Simulation summary

DFT-PBEsol gives Sc3NiAl3Si2 [P-62m] a density of states within about 0.2 eV of the Fermi level of 0.443 states/eV per atom, a shear modulus (Hill average) of 84.33 GPa, a Young's modulus (Hill average) of 202.9 GPa, an elastic constant C11 of 208.0 GPa, an elastic constant C12 of 63.55 GPa and an elastic constant C13 of 69.26 GPa.

DFT-HSE06 predicts that NaMgIrH6 [F-43m, cubic] has a calculated smallest direct gap of 5.087 eV.

optB86b-vdW predicts that K2ScSbS4 [P2/m, monoclinic] has a hole mass (harmonic mean over directions) of 0.610 m_e.

Tersoff (force field) predicts that GeSi5 [I-4m2, tetragonal] (uniaxial strain ε = -1.6% along [001]) has an energy relative to the unstrained cell of 1.548 meV/atom and a uniaxial stress, positive in tension of -1.504 GPa.